First-principles data

Within r2SCAN ΔSCF on r2SCAN+rVV10 geometries, a surface Ge atom (bonded to H and 2 Ge, and to O of the adsorbate; 1.5 Å below the adsorbate-free surface's top heavy atom) beside reacted N2O (split into N2 (with no bond to the surface) and O (on Ge)) on Ge(100)-(2×1) with every dimer capped by one OH and one H, the OH groups aligned on one side of the row (at a coverage of 0.78/nm²) (remark: a 3p hole stands in for the 3d one; other products may be lower) is found to have a binding energy Eb of the germanium 3d5/2 level with respect to the vacuum level of the surface without adsorbates (calibrated to one measured line) of 34.53 eV, a XPS chemical shift of Ge 3d5/2 from the substrate component of 0.69 eV, a Ge 3d5/2 XPS shift due to initial-state effects, measured from the substrate's own peak of 0.22 eV and a Ge 3d5/2 final-state shift vs. the substrate line of 0.47 eV.